r2SCAN meta-GGA run on amorphous InGaZnO4 quenched at 3 K/ps, O atom (bonded to 1 In, 1 Ga and 1 Zn; 3.20 Å from the defect) at interstitial H (charge +1; as a hydroxyl; nearest metals Ga at 2.3 Å, Ga at 2.6 Å, In at 2.8 Å, In at 3.1 Å and In at 3.1 Å) (remark: such values missed their lab check; a learned potential made the glass) finished: C_Q (e²qQ/h) of ¹⁷O = 4.56 MHz, quadrupole asymmetry parameter η = 0.59